Calculations on rhombohedral cesium dibromoiodide (No. 166) with MS1 yield a volume of 43.6 Å³/atom.
Calculations on monoclinic GeO4Sn (No. 9) with r2SCAN+D3(BJ) yield a volume of 18.1 Å³/atom.